the gas-phase electron-impact dissociative ionization RuF₄ + e⁻ → F⁺ + RuF₃ + 2e⁻ was studied in r2SCAN-D4//ωB97X-D3(BJ) (remark: not checked against measurements), where its thermodynamic energy threshold E_thr at 0 K equals 21.49 eV. the gas-phase dissociative ionization e⁻ + Rh(hfac) → Rh⁺ + hfac + 2 e⁻ (hfac: hexafluoroacetylacetonato) was studied in ωB97M-V//ωB97X-D3(BJ) (remark: not checked against measurements; a ground state's spin is unsure; an atom's spin-orbit lowering may be too small), where its thermodynamic energy threshold E_thr at 0 K equals 10.97 eV.